Simulation summary

PBEsol gives tetragonal Li₂BeSiSe₄ [#82] a static εr of 7.9. PBEsol gives orthorhombic Ga₂AlN₂As [#44] a volume of 14.2 Å^3/atom. PBEsol predicts that rhombohedral titanium gallium carbide Ti₂GaC [#160] (remark: without LO-TO splitting) has a maximum zone-center phonon frequency (no LO-TO splitting) of 669 cm⁻¹. HSE06+D3(BJ) gives Zr4Se3S5 [Cm] a reciprocal of the direction-averaged inverse hole effective mass of 0.387 m₀, a G_Hill of 26.67 GPa, a Young's modulus (Voigt–Reuss–Hill average) of 66.60 GPa, a highest Gamma-point phonon wavenumber of the calculated cell of 351.4 cm⁻¹, a ΔH_mix relative to ZrS₂ (P63mc) and ZrSe₂ (P63mc) of 3.296 meV/atom and a Hill-averaged Poisson ratio of 0.248. r2SCAN gives rhombohedral Li₅Cl₄F [#166] a wavenumber of the lowest-lying optical phonon at the Brillouin zone centre (negative if imaginary) of -127.7 cm⁻¹. PBEsol gives trigonal thallium magnesium gallium chloride TlMgGaCl₆ [#149] a B0 of 23 GPa. PBEsol predicts that tetragonal nickel hafnium nitride NiHfN₂ [#141] (remark: not the ground state; doubtful) has a volume of 10.1 Å^3/atom. HISS predicts that tetragonal zinc aluminum tin nitride ZnAl₂SnN₄ [#82] has a theoretical energy gap of 4.05 eV. MACE-MPA-0 (machine-learned potential) predicts that rhombohedral calcium zinc selenide Ca₂Zn₃Se₅ [#160] (remark: without LO-TO splitting) has a maximum zone-center phonon frequency (no LO-TO splitting) of 255 cm⁻¹. BEEF-vdW gives cubic indium aluminum phosphide InAl₃P₄ [#215] a volume of 22.1 Å^3/atom. PBEsol gives orthorhombic lithium oxide Li₂O [#62] a static εr of 14.0. Measurements on Li2O (Fm-3m) find a static permittivity of 6 (at 7-15 GHz, before irradiation, microwave cavity perturbation). r2SCAN gives orthorhombic indium aluminum arsenide InAl₂As₃ [#31] a B0 of 70 GPa.